Compound & Symmetry & Case & Functional & Remark & net spin magnetic moment per cell [μ_B] & Largest single-site spin moment (m$_{max}$) [μ_B] \\
\hline
TiMnCoSn & F-43m & neutral Mn-on-Ti antisite, 32-atom cell & r2SCAN & doubtful: the moment doesn't fit the electron count, so bands are partly filled on this k-mesh & 32.73 & 3.679 \\